formula, space group, system, functional, remark, result
NbVB8, #12, P = 3 GPa, r²SCAN, -, density of states within about 0.2 eV of the Fermi level 0.310 states/eV per atom
CoBi2O6, #162, uniaxial strain ∥ [0001]: +2.4%, r²SCAN, doubtful: two programs disagree under PBEsol, "density of states within about 0.2 eV of the Fermi level 0.290 states/eV per atom; spin polarisation near the Fermi level -94.67 %; largest spin moment on one atom 2.712 μB; uniaxial stress, positive in tension 2.467 GPa"
Hf3TiN4, I4/mmm, -, OFR2, -, density of states within about 0.2 eV of the Fermi level 0.356 states/eV per atom
FeCo3Pt2, #10, -, WC, -, density of states within about 0.2 eV of the Fermi level 1.115 states/eV per atom; spin polarisation near the Fermi level -54.91 %; largest spin moment on one atom 2.743 μB
Nb3S5Te, Cm, -, HSE06+D3(BJ), -, density of states within about 0.2 eV of the Fermi level 0.559 states/eV per atom
Ru2Al2Ge, #164, using the Co2Al2Ge cell parameters, BEEF-vdW, -, density of states within about 0.2 eV of the Fermi level 0.474 states/eV per atom
CaHf2Ir2, I4/mmm, -, LDA, -, density of states within about 0.2 eV of the Fermi level 0.654 states/eV per atom
KF2, #139, -, r²SCAN, -, density of states within about 0.2 eV of the Fermi level 1.549 states/eV per atom; mean Fermi velocity 0.741 10⁵ m/s
ScGeSe3, #36, "(010) in-plane biaxial strain of +1%, no out-of-plane cell relaxation", r2SCAN+rVV10, -, "density of states within about 0.2 eV of the Fermi level 0.241 states/eV per atom; energy relative to the unstrained cell 1.894 meV/atom; mean in-plane stress, positive in tension 1.266 GPa"
Au2P2TeSe3, #1, -, PBEsol+D3(BJ), -, density of states within about 0.2 eV of the Fermi level 0.193 states/eV per atom
Ni2CoIn3, Cmmm, on the lattice of Ni2AuIn3, LDA, -, density of states within about 0.2 eV of the Fermi level 1.084 states/eV per atom; spin polarisation near the Fermi level -40.75 %; largest spin moment on one atom 0.609 μB
VTaGe4, #12, P = 5 GPa, HSE06, -, density of states within about 0.2 eV of the Fermi level 0.273 states/eV per atom
TaNb3AsBi3, #25, -, LDA, -, density of states within about 0.2 eV of the Fermi level 0.290 states/eV per atom
ScPtCuIn, F-43m, -, HSE06, -, density of states within about 0.2 eV of the Fermi level 0.404 states/eV per atom; mean Fermi velocity 6.946 10⁵ m/s; shear modulus (Hill average) 43.36 GPa; Young's modulus (Hill average) 116.8 GPa; elastic constant C11 154.0 GPa; elastic constant C12 114.5 GPa
SrZn4Si3, #123, -, optB88-vdW, -, density of states within about 0.2 eV of the Fermi level 0.233 states/eV per atom
Y3CuAl3Ge2, #189, -, r²SCAN, -, density of states within about 0.2 eV of the Fermi level 0.406 states/eV per atom